Computed values

[r2SCAN+rVV10] C3H3O2N4I [P-1, no. 2]: mean atoms-in-molecules (AIM) charge on C = 0.49 e, mean atoms-in-molecules (AIM) charge on H = 0.10 e, mean atoms-in-molecules (AIM) charge on O = -0.49 e, mean atoms-in-molecules (AIM) charge on N = -0.30 e, mean atoms-in-molecules (AIM) charge on I = 0.40 e
[r2SCAN+rVV10] CsAg3Cl4 [Cmmm, no. 65]: mean atoms-in-molecules (AIM) charge on Cs = 0.85 e, mean atoms-in-molecules (AIM) charge on Ag = 0.58 e, mean atoms-in-molecules (AIM) charge on Cl = -0.65 e
[r²SCAN] Eu2Ir3Ga9 [Cmcm]: mean atoms-in-molecules (AIM) charge on Eu = 1.28 e, mean atoms-in-molecules (AIM) charge on Ir = -1.44 e, mean atoms-in-molecules (AIM) charge on Ga = 0.19 e
[r2SCAN+rVV10] Rb2Cd3Br8 [C2/m, no. 12]: mean atoms-in-molecules (AIM) charge on Rb = 0.86 e, mean atoms-in-molecules (AIM) charge on Cd = 1.10 e, mean atoms-in-molecules (AIM) charge on Br = -0.63 e
[r2SCAN+rVV10] K3Ge2I7 [I4/mmm, no. 139]: mean atoms-in-molecules (AIM) charge on K = 0.87 e, mean atoms-in-molecules (AIM) charge on Ge = 0.73 e, mean atoms-in-molecules (AIM) charge on I = -0.58 e
[r2SCAN+rVV10] BaSrGeSe4 [P21/m, no. 11]: mean atoms-in-molecules (AIM) charge on Ba = 1.49 e, mean atoms-in-molecules (AIM) charge on Sr = 1.54 e, mean atoms-in-molecules (AIM) charge on Ge = 1.02 e, mean atoms-in-molecules (AIM) charge on Se = -1.01 e
[r²SCAN] CaAg4Al8Si [P4mm, no. 99]: mean atoms-in-molecules (AIM) charge on Ca = 1.41 e, mean atoms-in-molecules (AIM) charge on Ag = -2.65 e, mean atoms-in-molecules (AIM) charge on Al = 1.41 e, mean atoms-in-molecules (AIM) charge on Si = -2.13 e
[r²SCAN] LaAcCuS4 [P21/m, no. 11]: mean atoms-in-molecules (AIM) charge on La = 1.91 e, mean atoms-in-molecules (AIM) charge on Cu = 0.48 e, mean atoms-in-molecules (AIM) charge on Ac = 2.09 e, mean atoms-in-molecules (AIM) charge on S = -1.12 e
[r2SCAN+rVV10] Li2Ge3I8 [C2/m, no. 12]: mean atoms-in-molecules (AIM) charge on Li = 0.90 e, mean atoms-in-molecules (AIM) charge on Ge = 0.76 e, mean atoms-in-molecules (AIM) charge on I = -0.51 e
[r²SCAN] ScMg3Ir8 [P3m1, no. 156]: mean atoms-in-molecules (AIM) charge on Sc = 1.71 e, mean atoms-in-molecules (AIM) charge on Mg = 1.65 e, mean atoms-in-molecules (AIM) charge on Ir = -0.83 e
[r²SCAN] RaInIO6 [P312]: mean atoms-in-molecules (AIM) charge on Ra = 1.75 e, mean atoms-in-molecules (AIM) charge on In = 1.99 e, mean atoms-in-molecules (AIM) charge on I = 3.61 e, mean atoms-in-molecules (AIM) charge on O = -1.23 e
[r²SCAN] ZrNbB3 [Cmcm]: mean atoms-in-molecules (AIM) charge on Zr = 1.67 e, mean atoms-in-molecules (AIM) charge on Nb = 1.07 e, mean atoms-in-molecules (AIM) charge on B = -0.92 e
[r2SCAN+rVV10] RaCm2Si2S8 [Cc, no. 9]: mean atoms-in-molecules (AIM) charge on Ra = 1.57 e, mean net atomic charge of curium from Bader analysis = 1.92 e, mean atoms-in-molecules (AIM) charge on Si = 2.69 e, mean atoms-in-molecules (AIM) charge on S = -1.35 e
[r²SCAN] Ti6V7 [R-3m, no. 166]: mean atoms-in-molecules (AIM) charge on Ti = 0.70 e, mean atoms-in-molecules (AIM) charge on V = -0.60 e
[r²SCAN] Y6Zn23C [Fm-3m, no. 225]: mean atoms-in-molecules (AIM) charge on Y = 1.63 e, mean atoms-in-molecules (AIM) charge on Zn = -0.33 e, mean atoms-in-molecules (AIM) charge on C = -2.25 e
[r²SCAN] YP2 [P21/c]: mean atoms-in-molecules (AIM) charge on Y = 1.81 e, mean atoms-in-molecules (AIM) charge on P = -0.90 e
[r²SCAN] Ag4SnF10 [I4/m, no. 87]: mean atoms-in-molecules (AIM) charge on Ag = 1.09 e, mean atoms-in-molecules (AIM) charge on Sn = 2.82 e, mean atoms-in-molecules (AIM) charge on F = -0.72 e
[r²SCAN] Rh3Ga2Al2 [R-3m]: mean atoms-in-molecules (AIM) charge on Rh = -1.66 e, mean atoms-in-molecules (AIM) charge on Ga = 0.48 e, mean atoms-in-molecules (AIM) charge on Al = 2.01 e
[r2SCAN+rVV10] CsThSe2Cl [P21/m, no. 11]: mean atoms-in-molecules (AIM) charge on Cs = 0.83 e, mean atoms-in-molecules (AIM) charge on Th = 2.31 e, mean atoms-in-molecules (AIM) charge on Se = -1.20 e, mean atoms-in-molecules (AIM) charge on Cl = -0.75 e
[r²SCAN] NbRh4Al5 [P4/mmm, no. 123]: mean atoms-in-molecules (AIM) charge on Nb = 0.02 e, mean atoms-in-molecules (AIM) charge on Rh = -2.19 e, mean atoms-in-molecules (AIM) charge on Al = 1.75 e
[r²SCAN] α-BaCu2Se2: mean atoms-in-molecules (AIM) charge on Ba = 1.39 e, mean atoms-in-molecules (AIM) charge on Cu = 0.31 e, mean atoms-in-molecules (AIM) charge on Se = -1.01 e
[r²SCAN] Ba2Pa2O7 [Imma]: mean atoms-in-molecules (AIM) charge on Ba = 1.61 e, mean atoms-in-molecules (AIM) charge on Pa = 2.95 e, mean atoms-in-molecules (AIM) charge on O = -1.30 e
[r²SCAN] Pr2Co14Al3 [R-3m, no. 166]: mean atoms-in-molecules (AIM) charge on Pr = 1.48 e, mean atoms-in-molecules (AIM) charge on Co = -0.60 e, mean atoms-in-molecules (AIM) charge on Al = 1.82 e
[r²SCAN] Sc3Rh4Si4 [Immm]: mean atoms-in-molecules (AIM) charge on Sc = 1.61 e, mean atoms-in-molecules (AIM) charge on Rh = -1.10 e, mean atoms-in-molecules (AIM) charge on Si = -0.11 e